DFT results

r2SCAN predicts that Mg substituting for Co at the coincidence interface of Si-terminated CoSi2(111) with Ru(0001) (most stable site, one solute atom per 0.86 nm², matched at 7:13 surface cells, rotated by 5.2°, Ru strained by 2% and 2%) (remark: an idealized interface, with no sites tried inside the Ru) has a shortest Mg-Ru distance from the solute of 2.70 Å, a shortest Mg-Si distance from the solute of 2.72 Å, a Bader charge of the Mg solute of 1.58 e and a Voronoi volume of the Mg solute of 16.5 Å³.